DFT results

Q: What does r2SCAN give for the Σ5 (110)/(7-10)[001] asymmetric tilt grain boundary in fcc Al?
A: The minimum Al-Al distance is 2.54 Å.